DFT results

r2SCAN+rVV10 predicts that the etch step (*Si)3Si(NH2) + HCl(g) → (*Si)2SiCl(NH2) + *SiH (HCl breaking the Si-Si back bond) on H-terminated Si(111) (one H per surface Si atom) (1.15 nm² cell) (remark: its k-points omit Γ, so the gap may be too wide) has a highest occupied level of the slab (before the step, relative to vacuum) of -4.80 eV and a lowest unoccupied level of the slab (before the step, relative to vacuum) of -3.37 eV.
r2SCAN+rVV10 gives the etch step (*NH)2(*O)SiF + H2O(g) → (*NH)2SiF(OH) + *OH (H2O breaking the Si-O back bond; NH in place of two of the site's O neighbours) on (101)-oriented α-cristobalite SiO2 with 4.9 single surface silanol groups per square nanometer (1.63 nm² cell) a highest occupied level of the slab (before the step, relative to vacuum) of -7.32 eV, a lowest unoccupied level of the slab (before the step, relative to vacuum) of -1.47 eV and a change in the cell's outward dipole (at the transition state, from the surface before the step) of 0.12 e Å.